Simulation summary

RPBE-D3(0) on r2SCAN+rVV10 geometries predicts that one N2 molecule on free-standing monolayer h-BN with a divacancy (remark: r2SCAN+rVV10 missed its lab check on the few such cases measured; bonds of the sheet break open; one such state, which may not be the lowest) has an energy with respect to the free gas in the chemisorbed configuration of -4.26 eV.